DFT results

According to r²SCAN+rVV10, the band of the rock of SiH3 bonded to Si (2 modes per cell) at the reacting site after the step Si2H6(g) → Si2H5* + H* (at the two atoms of one dimer (bare Si and bare Si)) on Si(001)-(2×1) surface terminated with hydrogen except at the reaction site (2.4 nm² supercell) (remark: the product may have lower forms) has a harmonic frequency ω of the band's lowest-frequency mode of 507 cm^-1 and a harmonic vibrational frequency of the band's highest mode of 515 cm^-1.

According to r²SCAN+rVV10, the band of the antisymmetric Si-Cl stretch of Cl bonded to Si (mixed with the skeletal bend at Si bonded to three Cl and O; 2 modes per cell) at the reacting site after the step Hf-O-H* + SiCl4 → Hf-O-SiCl3* + HCl (earlier: HfCl4 binds at O-H and loses Cl as HCl, then H2O replaces the grafted group's Cl with OH, releasing HCl (three times)) on α-cristobalite SiO2(101) with a single-silanol density of 4.9 nm⁻² (1.6 nm² supercell) (remark: such values missed their lab check in r2SCAN+rVV10; the product may have lower forms) has a harmonic frequency ω of the band's lowest-frequency mode of 595 cm^-1, a harmonic vibrational frequency of the band's highest mode of 611 cm^-1, a vibrational wavenumber (harmonic, probing field normal to the surface) of 609 cm^-1 and a harmonic IR band position for light polarized parallel to the surface of 596 cm^-1.

At the r²SCAN+rVV10 level, the band of the rock of SiH3 bonded to Si (2 modes per cell) at the reacting site after the step Si2H6(g) → Si2H5* + H* (at neighbouring atoms of two dimers in one row (bare Ge and bare Ge)) on clean Ge(001)-(2×1) surface (2.6 nm² supercell) (remark: the product may have lower forms) shows a harmonic frequency ω of the band's lowest-frequency mode of 488 cm^-1, a harmonic vibrational frequency of the band's highest mode of 511 cm^-1, a vibrational wavenumber (harmonic, probing field normal to the surface) of 489 cm^-1 and a harmonic IR band position for light polarized parallel to the surface of 510 cm^-1.

According to r²SCAN+rVV10, the band of the bend of OH bonded to two Al (the 3rd highest in wavenumber of 4 such; 2 modes per cell) at the reacting site after the step O-H* + MoOCl4 → O-MoOCl3* + HCl on hydroxyl-terminated α-Al2O3(0001) (15.3 μ-OH/nm²) (1.4 nm² supercell) (remark: such values missed their lab check in r2SCAN+rVV10; the product may have lower forms; less sure, as it couples to atoms that were held) has a harmonic frequency ω of the band's lowest-frequency mode of 835 cm^-1 and a harmonic vibrational frequency of the band's highest mode of 853 cm^-1.

According to r²SCAN+rVV10, the band of the Si-N stretch of NH2 bonded to Si (mixed with the motion of the slab's own bonds; 3 modes per cell) at the reacting site after the step N-H* + MoF6 → N-MoF5* + HF on β-Si3N4(0001) with surface densities of 6.0 nm⁻² for NH2 and 6.0 nm⁻² for NH (1.5 nm² supercell) (remark: such values missed their lab check in r2SCAN+rVV10; the product may have lower forms) has a harmonic frequency ω of the band's lowest-frequency mode of 850 cm^-1, a harmonic vibrational frequency of the band's highest mode of 874 cm^-1, a vibrational wavenumber (harmonic, probing field normal to the surface) of 871 cm^-1 and a harmonic IR band position for light polarized parallel to the surface of 859 cm^-1.